First-principles data

## the reaction (CH3)2NNH2* → N(CH3)2* + NH2* on Ru(0001) precovered with 2.9 PF3 per nm², 1.02 nm² cell
optB88-vdW//rev-vdW-DF2 results
remark: the same calculation in rev-vdW-DF2 missed its lab check on clean surfaces' barriers; any barrier to entering the layer is left out
energy of the activated complex relative to the reactant in the gas phase: -1.80 eV